First-principles data

HSE06 ΔSCF on r²SCAN+rVV10 geometries run on hydroxylated monoclinic HfO2(001), with 7.6 bridging OH per nm², surface O atom (bonded to 2 Hf, and to Mg of the adsorbate; 0.7 Å below the adsorbate-free surface's top heavy atom; one of 2 alike) beside the adsorbed product of the step O-H* + MgCp2 → O-Mg(C5H5)* + CpH, coverage 0.95 per nm² (remark: its lab check passed, but had no case like this; the product may have lower forms) finished: O 1s binding energy (referenced to the vacuum level of the adsorbate-free surface, calibrated to one measured line) = 534.77 eV, oxygen 1s core-electron binding energy shift (ΔCEBE) from the same level in the substrate = -0.54 eV